{"compound": "rutile SnO2", "space_group": "P42/mnm", "system": "Cr on Sn's site, charge -1, spin 3/2, about D2h symmetry, nucleus: Sn with 6 O at 2.03 to 2.09 Å, 3.68 Å from the atom with the most spin, mean of 4 alike", "method": "HSE06", "remark": "the isotropic part lacks core polarization", "tin-119 hyperfine tensor eigenvalue with the smallest absolute value [MHz]": -22.5, "principal ¹¹⁹Sn hyperfine coupling constant of intermediate magnitude [MHz]": -23.0, "largest-magnitude ¹¹⁹Sn A-tensor principal component [MHz]": -25.5}